the reaction HCHO* → CH2* + O* on Ru(0001) precovered with 1.3 cod per nm², 1.59 nm² cell, cod: 1,5-cyclooctadiene; rev-vdW-DF2 (remark: this method missed its lab check on clean surfaces' barriers; any barrier to entering the layer is left out); energy of the transition state relative to the gas-phase reactant: -0.57 eV